{"compound": "the reaction AlH3* → AlH2* + H* on Pt(111)", "method": "harmonic transition-state theory on r2SCAN+rVV10//rev-vdW-DF2", "remark": "the same calculation in rev-vdW-DF2 missed its lab check on barriers; a bond is so stretched that an adsorbate may be little more than its pieces", "log10 of the site-normalized backward rate constant in s⁻¹ at unit coverages, 300 °C": 9.8}
{"compound": "zinc-blende GaAs", "space_group": "F-43m", "system": "Mn on Ga's site, charge -1, spin 5/2, about Td symmetry, nucleus: Mn with 4 As at 2.51 Å, part of the defect and with the most spin", "method": "DFT-HSE06", "remark": "not checked against measurements", "nuclear quadrupole coupling constant of ⁵⁵Mn [MHz]": 0.00}
{"compound": "reaction Si3H8* → SiH3SiH2* + SiH3* on Si-terminated MnP-type RhSi(011) (axes b < a < c) precovered with 4.4 CH2CHCH2 per nm²", "system": "1.58 nm² cell", "method": "RPBE//rev-vdW-DF2", "remark": "no saddle, and the path may rise further; the reactant is unbound in this method, so this means little", "proposed-path barrier height above the adsorbed initial state [eV]": 2.76}
{"compound": "aqueous Si(OH)F₂-OSiH₃ + F⁻ reaction (Si–O cleavage, SiO₂ cluster model)", "system": "4 further explicit waters, etchant at 1 mol/L, associative path", "method": "DLPNO-CCSD(T)/CBS//B3LYP-D4 plus ωB97M-V/SMD solvation", "remark": "this method missed its lab check", "ΔG(separated reactants → adduct Int4) at 25 °C [kJ/mol]": 36.9, "G_rel of the 5th TS (Si-O bond scission, T = 25 °C, referenced to separated reactants) [kJ/mol]": 34.9, "G(product complex) − G(separated reactants) at 25 °C [kJ/mol]": -5.6}